First-principles data

Crystal & Case & Theory & Remark & Lower limit of log10 of the uptake rate on Mo(110) over that on SiO2 (250 °C) & Upper limit of log10 of the uptake rate on Mo(110) over that on SiO2 (250 °C) \\
\hline
Mo(110) (clean) vs. a-SiO$_{2}$ (4.1 OH nm⁻²) & initial uptake of MoCl5 after the inhibitor methanesulfonic acid (100 Pa; a layer with a one-molecule gap in each cell wherever it stays), precursor pressure at the surface 10 Pa & transition-state theory on r2SCAN+rVV10 (no better than guessing on published processes) & this method missed its lab check on sticking probabilities; first steps on ideal surfaces, not a film's selectivity; one patch of a glass that a learned potential made; the limits are for a further step that takes 1 s or no time; the slab has a lower form; this approach missed its lab check on selectivity; uptake on Mo(110) is rough & 9.6 & 13.6 \\